Computed values

compound; space group; system; theory; remark; surface energy per unit area [J/m2]
Y3NTe3; P21/c; (110) surface; r²SCAN+rVV10; -; 0.77
Zr₈N₇ (zirconium nitride); Fm3̄m; (100) surface plane; r2SCAN; -; 1.58
TaNiGa intermetallic; F4̄3m; (331) surface plane, spin polarisation off; r2SCAN; may be polar; 2.66
Sc₆O₅ (scandium oxide); C2/m; (101̄) surface plane; r2SCAN; -; 1.06
Ni₄Be₅Si₂ (nickel beryllium silicide); P3̄m1; (011̄4) surface plane, spin polarisation off; PBEsol; -; 2.22
NaPb₂LaSe₄ (sodium lead lanthanum selenide); Imma; (010) surface plane; r2SCAN; -; 0.28
Au₃PbRbSi₂Te₆; P312; (213̄0) surface plane; r²SCAN+rVV10; perhaps lowered by a distortion; 0.31
chalcopyrite ZnGeP2; I-42d; (101) surface; r2SCAN; -; 0.94
gahnite (zinc aluminate); -; (311) surface plane; r2SCAN; may be polar; 1.96
Ga₂ZnGeN₄; I4̄2m; (102) surface plane; r2SCAN; -; 2.03
CuAu2TaTe4; P-42m; (110) surface; r2SCAN; -; 0.43
CoNiPt; Ama2; (113) surface; r2SCAN; -; 2.07
Ca₂YC₆ (calcium yttrium carbide); C2/m; (112) surface plane; r2SCAN; -; 0.56
Nd₅Bi₃ intermetallic; P6₃/mcm; (101̄0) surface plane; r²SCAN+rVV10; -; 0.98
Bi₂SnCuCo₃Zr₃; Imm2; (112) surface plane, spin polarisation off; r²SCAN+rVV10; may be polar; 1.86
zirconium(II) oxide; C2/m; (201̄) surface plane; r2SCAN; -; 1.30
LiPdGa intermetallic; P3̄m1; (101̄0) surface plane; r2SCAN; -; 0.98
Co2Al9; P21/c; (111) surface, no spin; r2SCAN; -; 1.39
BeAlCrSe₄ (beryllium aluminum chromium selenide); Imma; (103) surface plane; r2SCAN; may be polar; 0.62
Ta₂WSb (tantalum tungsten antimonide); P4₂/mmc; (100) surface plane; r²SCAN+rVV10; -; 2.57
Na2AgAl4Si2; P4/nmm; (001) surface; r2SCAN; -; 0.28
ZnBeSe₂ (zinc beryllium selenide); I4̄2d; (102) surface plane; r²SCAN+rVV10; -; 0.62
ZrGe; Pnma; (001) surface; r2SCAN; -; 1.41
MnGeO₄; Cmmm; (010) surface plane; r2SCAN; -; 0.99